DFT results

tetragonal molybdenum dioxide (001) (6.4 Å thick film) was studied in DFT-PBE, where its mean nearest-neighbour (NN) spacing equals 1.872 angstrom, its slab thickness between the outermost nuclei equals 4.666 angstrom and its minimum atomic pair distance r$_{min}$ equals 1.851 angstrom.